Calculations on ScTa3Zr2 (P-62m) (on the lattice of ScHf3Zr2) with DFT-r2SCAN yield a mean distance to the nearest neighbour of 3.134 Å and a mean distance from the Ta site to its 12 nearest neighbours of 3.192 Å.
Calculations on ZrPt<sub>2</sub> intermetallic (Immm, orthorhombic) with DFT-HSE06 yield a formation energy of -1.18 eV/atom.
With DFT-HSE06, we obtain for CsVOBrCl<sub>3</sub> (P1, triclinic) (-2% biaxial strain in the (100) plane) a theoretical smallest direct gap of 2.122 eV.
Calculations on SnCd<sub>2</sub>Zn<sub>2</sub>Te<sub>5</sub> (tin cadmium zinc telluride) (R3m, rhombohedral) with DFT-r2SCAN yield a hole mass (harmonic mean over directions) of 0.568 m_e.
With HSE06+D3(BJ), we obtain for In2H2IBr3 (P3m1) a theoretical band gap of 0.00 eV.
With r²SCAN+D3(BJ)-ATM, we obtain for Al₂Li₂Se₃Te (C2) a mean electronic relative permittivity of 4.865 and a long-wavelength refractive index (mean over directions) of 2.206.
With DFT-PBEsol, we obtain for RhNiHg<sub>2</sub> intermetallic (P4/mmm, tetragonal) a lowest optical phonon at the zone centre (negative if imaginary) of 44.05 cm⁻¹.
With DFT (LDA), we obtain for SiS<sub>2</sub>F<sub>5</sub> (C2/m, monoclinic) a density of states within about 0.2 eV of the Fermi level of 0.162 states/eV per atom.
Calculations on CaGeI<sub>4</sub> (C2/m, monoclinic) with rVV10 yield a bulk modulus of 18 GPa.
Calculations on Zr<sub>2</sub>MoRh intermetallic (Fm-3m, cubic) with DFT (LDA) yield a volume of 17.0 Å³/atom.
With DFT-PBEsol, we obtain for Ga<sub>2</sub>SbSe (P4/mmm, tetragonal) (remark: doubtful) a mean Fermi velocity of 9.249 10⁵ m/s.
Calculations on TiSiC2 (R3m) (-1% uniaxial strain along [0001]) with SOGGA yield an energy relative to the unstrained cell of 1.209 meV/atom and a uniaxial stress, positive in tension of -3.275 GPa.